DFT results

r²SCAN+D3(BJ) run on MoSTe (R3m) finished: crystal density = 6.719 g/cm3, mean nearest-neighbour (NN) spacing = 2.519 Å, lattice parameter along the a axis = 3.350 Å, lattice parameter c = 19.50 Å, avg. NN distance at the Mo site (3 neighbors) = 2.424 Å
rev-vdW-DF2 run on Sn5C4Ge (R3m) finished: crystal density = 6.436 g/cm3, mean nearest-neighbour (NN) spacing = 2.242 Å, lattice parameter along the a axis = 3.694 Å, lattice parameter c = 46.77 Å, mean radius of the first coordination shell around the tin site = 2.233 Å
PBEsol run on CaLa₂Cu₂O₆ (I4/mmm, no. 139) finished: crystal density = 6.521 g/cm3, mean nearest-neighbour (NN) spacing = 2.099 Å, lattice parameter along the a axis = 3.791 Å, lattice parameter c = 19.17 Å, avg. NN distance at the Ca site (8 neighbors) = 2.464 Å; vs experimental value: a = 3.834, c = 19.517 Å
PBEsol run on ordered CdS₀.₅Se₀.₅ (Cm, no. 8) finished: crystal density = 5.265 g/cm3, mean nearest-neighbour (NN) spacing = 2.557 Å, lattice parameter along the a axis = 15.56 Å, unit-cell parameter b = 4.218 Å, lattice parameter c = 7.306 Å, cell angle beta (conventional cell) = 117.9 °
PBE run on PbCO₄ (I4₁md, no. 109) finished: crystal density = 4.810 g/cm3, mean nearest-neighbour (NN) spacing = 1.610 Å, lattice parameter along the a axis = 6.749 Å, lattice parameter c = 8.587 Å, avg. NN distance at the C site (4 neighbors) = 2.060 Å
PBE+D3(BJ) run on AlB₃As₄ (Imm2, no. 44) finished: crystal density = 3.909 g/cm3, mean nearest-neighbour (NN) spacing = 2.012 Å, lattice parameter along the a axis = 3.518 Å, unit-cell parameter b = 13.84 Å, lattice parameter c = 6.265 Å, mean radius of the first coordination shell around the arsenic site = 2.014 Å
PBE run on AlWMoNi (F4̄3m, no. 216) finished: crystal density = 10.52 g/cm3, mean nearest-neighbour (NN) spacing = 2.656 Å, lattice parameter along the a axis = 6.133 Å, avg. NN distance at the Al site (8 neighbors) = 2.656 Å
PBE run on AuIn₂Sb₂ (P3̄m1, no. 164), at 0.5 GPa finished: crystal density = 8.728 g/cm3, mean nearest-neighbour (NN) spacing = 3.152 Å, shortest Au–X distance (X in the first shell) = 2.852 Å, maximum distance from Au to its first-shell neighbors = 2.859 Å, volume strain ε_V = -1.058 %
LDA run on ordered MgS₀.₈Se₀.₂ (I4/mmm, no. 139) finished: crystal density = 3.126 g/cm3, mean nearest-neighbour (NN) spacing = 2.553 Å, lattice parameter along the a axis = 3.671 Å, lattice parameter c = 25.91 Å, avg. NN distance at the Mg site (6 neighbors) = 2.595 Å
PBEsol run on Mg2BiCl (R3m) finished: crystal density = 4.617 g/cm3, mean nearest-neighbour (NN) spacing = 2.648 Å, lattice parameter along the a axis = 4.862 Å, lattice parameter c = 15.44 Å, avg. NN distance at the Bi site (4 neighbors) = 2.849 Å
PBEsol run on Nb₂Si (P3̄m1, no. 164) finished: crystal density = 6.880 g/cm3, mean nearest-neighbour (NN) spacing = 2.531 Å, lattice parameter along the a axis = 3.337 Å, lattice parameter c = 5.353 Å, avg. NN distance at the Si site (6 neighbors) = 2.531 Å
PBE run on AlIn2N3 (P-3m1) finished: crystal density = 7.193 g/cm3, mean nearest-neighbour (NN) spacing = 2.222 Å, lattice parameter along the a axis = 3.179 Å, lattice parameter c = 7.877 Å, avg. NN distance at the In site (6 neighbors) = 2.320 Å
PBE run on α-GaN finished: crystal density = 5.912 g/cm3, mean nearest-neighbour (NN) spacing = 1.967 Å, lattice parameter along the a axis = 3.218 Å, lattice parameter c = 5.243 Å, avg. NN distance at the Ga site (4 neighbors) = 1.969 Å; vs experimental value: density 6.1 g/cm³ (wurtzite, 300 K), a = 3.189, c = 5.186 Å (wurtzite, single crystal, 5e+19 carriers per cm³, 298 K, platelets grown at high pressure, high free-electron concentration, X-ray diffraction)
PBE run on Y₄GaN₅ (R3̄m, no. 166) finished: crystal density = 5.975 g/cm3, mean nearest-neighbour (NN) spacing = 2.383 Å, lattice parameter along the a axis = 3.417 Å, lattice parameter c = 40.84 Å, avg. NN distance at the Y site (6 neighbors) = 2.425 Å
PBE run on CaHfH6 (R-3m) finished: crystal density = 6.107 g/cm3, mean nearest-neighbour (NN) spacing = 1.994 Å, lattice parameter along the a axis = 3.462 Å, lattice parameter c = 17.65 Å, avg. NN distance at the Ca site (14 neighbors) = 2.393 Å
PBE+D3(BJ) run on W₃TiSe₆Te₂ (Pmm2, no. 25) finished: crystal density = 8.642 g/cm3, mean nearest-neighbour (NN) spacing = 2.570 Å, lattice parameter along the a axis = 3.361 Å, unit-cell parameter b = 13.00 Å, lattice parameter c = 5.842 Å, avg. NN distance at the Ti site (6 neighbors) = 2.609 Å